Computed values

(010)-oriented monoclinic NaLiS2 surface (space group No. 12), 6.9 Å thick layer by PBEsol -> ionisation energy 4.5 eV
(010)-oriented anticotunnite Na2S surface, 4.3 Å thick layer by PBE -> ionisation energy 3.2 eV
trigonal WSSe (space group No. 164), 2D slab, 4-layer stack by HSE06@PBE -> ionisation energy 4.6 eV
orthorhombic Bi2Se3 (space group Pnma), (100) surface, 5.8 Å film by HSE06@PBE -> ionisation energy 5.9 eV
CdO (space group F-43m), (110) surface, 7.2 Å film by PBE+D3 -> ionisation energy 5.7 eV
pyrite FeS2 (space group Pa-3), (001) surface, 10.6 Å film by PBE (remark: doubtful) -> ionisation energy 5.0 eV
monoclinic Pt2SSe3 (space group No. 10), 2D slab, 1 monolayer by r2SCAN+D3(BJ) -> ionisation energy 6.1 eV
(010)-oriented orthorhombic NaLiH4N2 surface (space group No. 43), 8.4 Å thick layer by PBEsol+D3(BJ) -> ionisation energy 4.0 eV
(110)-oriented zinc-blende HgS surface, 10.4 Å thick layer by PBEsol -> ionisation energy 5.5 eV [experiment: HgS (phase not stated): ionisation energy 5.9 eV (photoelectric threshold)]
(100)-oriented monoclinic Sn2ZnO3 surface (space group No. 12), 8.9 Å thick layer by HSE06@PBE -> ionisation energy 5.5 eV
(11-20)-oriented trigonal YScInN3 surface (space group No. 156), 5.0 Å thick layer by PBE -> ionisation energy 3.6 eV
Ga2AlP2As (space group P3m1), (11-20) surface, 7.8 Å film by r²SCAN -> ionisation energy 5.6 eV
Bi5SbSe9, 2D slab by LDA -> ionisation energy 5.8 eV
(11-20)-oriented rhombohedral HgCdSeTe surface (space group No. 160), 9.1 Å thick layer by PBEsol -> ionisation energy 5.3 eV
AgGaTe2 (space group I-42d), (110) surface, 4.5 Å film by r2SCAN+D3(BJ) -> ionisation energy 5.8 eV
(11-20)-oriented rhombohedral SnGe surface (space group No. 166), 6.6-Å-thick slab passivated with hydrogen by PBE -> ionisation energy 4.7 eV